Calculations on orthorhombic BaSr2Al2N4 [Pnna] with r2SCAN meta-GGA yield a magnetization M of 0.00 μB per atom.

With r2SCAN meta-GGA, we obtain for rhombohedral Fe15Co12Cu2Ga3(10-14) [R-3m] a hydrogen adsorption energy calculated with the r²SCAN functional of -0.69 eV, a nitrogen adsorption energy calculated with the r²SCAN functional of -0.88 eV and a hydrogen adsorption energy minus nitrogen adsorption energy with the r2SCAN meta-GGA functional of 0.19 eV.